Formula  Symmetry  Case  Theory  Result
trigonal Sr$_2$Au$_3$Ga$_6$  P31m  neutral interstitial Au (Au$_{i}$), 33-atom cell  r²SCAN  density of states within about 0.4 eV of the Fermi energy 0.380 states/eV per atom
(10$\bar{1}$0)-oriented trigonal Ru$_2$RhAl$_3$ surface  P$\bar{3}$m1  14.6 Å film  HSE06  density of states within about 0.2 eV of the Fermi energy 0.310 states/eV per atom